* MgGd3O in R-3m, Li-for-Mg substitution, 1 in 6: r²SCAN electronic DOS in a window of about ±0.4 eV centered on the Fermi energy 0.763 states/eV per atom, spin polarization ratio near the Fermi energy -3.46 %, total spin magnetic moment of the cell 0.880 Bohr magnetons, maximum spin magnetic moment on a single atom 7.237 Bohr magnetons
* TiTaAlC in P-6m2: SG4 electronic DOS in a window of about ±0.4 eV centered on the Fermi energy 0.340 states/eV per atom
* LaRh4In6 in I-42m: BEEF-vdW electronic DOS in a window of about ±0.4 eV centered on the Fermi energy 0.564 states/eV per atom
* Ba3ScBi2O9 in P-3m1, Sb-for-Bi substitution, 1 in 4: PBEsol electronic DOS in a window of about ±0.4 eV centered on the Fermi energy 0.118 states/eV per atom